Computed values

Compound	Symmetry	Theory	Remark	Bulk over shear modulus	Longitudinal sound speed [km/s]	Transverse sound speed [km/s]	Mean sound speed [km/s]	Debye temperature [K]	Minimum lattice thermal conductivity [W/(m K)]
YCu4Au8	No. 139	r²SCAN	metallic, and in good metals electrons carry most of the heat	4.33	3.47	1.46	1.65	192	0.55
antifluorite Ca2Ge	-	r²SCAN	-	1.41	5.19	3.13	3.46	329	0.65